Calculated properties

* beta-Si3N4 (P63/m, no. 176), substitutional Ge impurity at the Si site complexed with a H interstitial defect, charge +1: r²SCAN (remark: such values missed their lab check) initial-state N 1s binding-energy shift from the perfect crystal (one atom 1.1 Å from the defect's centre) 2.30 eV, initial-state N 1s binding-energy shift from the perfect crystal (one atom 1.9 Å from the defect's centre) 0.81 eV, initial-state N 1s binding-energy shift from the perfect crystal (one atom 2.3 Å from the defect's centre) 0.71 eV, initial-state N 1s binding-energy shift from the perfect crystal (one atom 2.4 Å from the defect's centre) 1.09 eV, initial-state N 1s binding-energy shift from the perfect crystal (one atom 2.7 Å from the defect's centre) 0.80 eV, initial-state N 1s binding-energy shift from the perfect crystal (mean over 2 atoms 2.9 Å from the defect's centre) 0.69 eV
* GaN, substitutional P impurity at the N site complexed with a F interstitial defect, charge -1: r²SCAN (remark: such values missed their lab check) initial-state N 1s binding-energy shift from the perfect crystal (mean over 4 atoms 2.7 Å from the defect's centre) -0.75 eV, initial-state N 1s binding-energy shift from the perfect crystal (one atom 3.6 Å from the defect's centre) -0.84 eV, initial-state N 1s binding-energy shift from the perfect crystal (one atom 4.1 Å from the defect's centre) -0.31 eV